Simulation summary

[r2SCAN] CsPr(SO4)2 in Pnna: elastic constant (C11) = 53.4 GPa, elastic constant (C12) = 21.0 GPa, elastic constant (C13) = 26.3 GPa, elastic constant (C22) = 32.4 GPa, elastic constant (C23) = 20.9 GPa, elastic constant (C33) = 74.7 GPa